DFT results

Compound	Symmetry	Case	Functional	Remark	Total spin population on the Si atoms [electrons]	Total spin population on the Te atoms [electrons]	Total spin population on the Zn atoms [electrons]
diamond cubic Si	Fd3̄m, no. 227	Te(Si)-Zn(Si) complex, charge state +1, total spin 1/2, point group approx. Cs	r²SCAN on HSE06 geometries	probably depends on the cell's size	0.91	0.00	0.09